DFT results

CaZrO3 in R-3 was studied in HSE06, where its calculated VBM–CBM gap equals 6.6 eV.
The (101) surface of MgHf2Ir3 in P4/mmm (6.0 Å film) was studied in HSEsol, where its calculated VBM–CBM gap equals 0.0 eV.
Within TASK, N5 Sc1 Zr4 in I4/m, No. 87 is found to have a calculated VBM–CBM gap of 0.0 eV.
ordered In0.6Ga0.2Al0.2Sb in Imm2, No. 44 was studied in PBEsol, where its calculated VBM–CBM gap equals 0.0 eV.